Computed values

Compound & Functional & Shortest V-N distance, centre to ligand [Å] & Upper end of the range of central V to ligand N distances [Å] & Intrinsic atomic orbital charge on the central V [e] & Bader charge of the central V atom [e] \\
\hline
gaseous V(NtBu)(NEt2)3 & PBE0-D3(BJ) & 1.630 & 1.875 & 1.22 & 2.02 \\